tetragonal CuHg2AlS4 (No. 121) by DFT (PBEsol) (remark: without LO-TO splitting) -> top zone-centre optical mode 407 cm^-1